r2SCAN+SOC gives Pt2RbSe3 [R-3m] (remark: The undoped crystal's own electrons and holes change the coefficient by 10 μV/K or more up to 10¹⁹ per cm³ at 900 K, and the second set's often at heavier doping and lower temperature too. Those values, of which some even have their sign reversed, hang on the gap, and on giving electrons and holes the same relaxation time. r2SCAN usually makes a gap too narrow. HSE06 gives these bands a gap of 1.53 eV) a undoped Seebeck coefficient (a, 600 K) of -616 μV/K, a undoped Seebeck coefficient (a, 900 K) of -452 μV/K, a undoped Seebeck coefficient (c, 600 K) of -501 μV/K and a undoped Seebeck coefficient (c, 900 K) of -421 μV/K.

r²SCAN predicts that CaP2SrZn [Cmc2_1] has a rms displacement at 298 K (Zn, a) of 0.088 Å, a rms displacement at 298 K (Zn, b) of 0.133 Å, a rms displacement at 298 K (Zn, c) of 0.113 Å, a rms displacement at 298 K (P, a) of 0.083 Å, a rms displacement at 298 K (P, b) of 0.106 Å and a rms displacement at 298 K (P, c) of 0.100 Å.

r²SCAN gives GeIrTe [P21/c] (at 300 K) a lattice thermal conductivity within one 100 nm grain (a) of 8.4 W/(m K), a lattice thermal conductivity within one 100 nm grain (b) of 10 W/(m K) and a lattice thermal conductivity within one 100 nm grain (c) of 9.4 W/(m K).

r²SCAN gives Bi2BrO4Pr [P4/mmm] (calculated at 300 K) a median speed (heat carriers along the worst direction) of 1.5 km/s and a median lifetime (heat carriers along the worst direction) of 45 ps.